Simulation summary

compound & symmetry & method & remark & c44 [GPa] & Poisson's ratio from the Hill-averaged bulk and shear moduli \\
\hline
HgRhZr2 & P4/mmm, No. 123 & PET-OMat-S (machine-learned potential) & doubtful: the cell is unstable against strain in DFT & 46.18 & 0.404 \\